DFT results

The 193Ir Mössbauer resonance in YZrRhIr (P4mm, No. 99) was studied in r2SCAN, where its chemical isomer shift of Ir relative to iridium metal equals 1.52 mm/s.